Calculated properties

r2SCAN+U+rVV10 predicts that triclinic Mn₃O₁₀Zn in P1 has an electron effective mass at 19° from [1−11] of 3.6 mₑ, an electron effective mass at 9° from [110] of 7.4 mₑ and an electron effective mass at 6° from [1−1−1] of 23 mₑ.
r2SCAN+U+rVV10 predicts that triclinic BaBr₈Fe₂Tl in P1 has a me*[010] of 9.8 mₑ.
r2SCAN+U predicts that monoclinic CoO₈P₂Pb in C2/m has a me*[010] of 0.56 mₑ, an electron effective mass at 17° from [101] of 0.78 mₑ and an electron effective mass at 7° from [10−1] of 0.91 mₑ.
r2SCAN+U predicts that monoclinic CoMgMn₃O₈ in Cm has an electron effective mass m* along a direction tilted 20° from the reciprocal axis a* of 1.0 mₑ, a me*[010] of 1.3 mₑ and a me* (20° from [001]) of 2.2 mₑ.
r2SCAN+U gives triclinic CoEuF₆ in P-1 an electron effective mass at 2° from [1−1−1] of 26 mₑ.
r2SCAN+U predicts that tetragonal CrF₆MgRb₂ in I4/mmm has an electron eff. mass (ab plane) of 3.0 mₑ.
r2SCAN+U predicts that monoclinic CoFeO₆Y₂ in C2/m has an electron effective mass m* along a direction tilted 6° from the reciprocal axis a* of 0.71 mₑ, a me*[010] of 1.8 mₑ and a me* (6° from [001]) of 2.0 mₑ.
r²SCAN predicts that monoclinic Ca₃NS in C2/c has an electron effective mass at 20° from [101] of 1.8 mₑ, a me*[010] of 2.8 mₑ and an electron effective mass at 16° from [10−1] of 3.0 mₑ.
r²SCAN gives trigonal LaO₆RuSb in P312 an electron eff. mass (ab plane) of 2.8 mₑ.
r2SCAN+rVV10 gives monoclinic Br₄Cl₃Cs₈ in C2/m a me*[010] of 0.64 mₑ, an electron mass parallel to the a-axis of 0.64 mₑ and a conduction-band effective mass normal to the (001) plane of 16 mₑ.
r2SCAN+U predicts that monoclinic Co₃FeMgO₈ in C2/m has a me*[010] of 3.3 mₑ and an electron effective mass at 18° from [101] of 37 mₑ.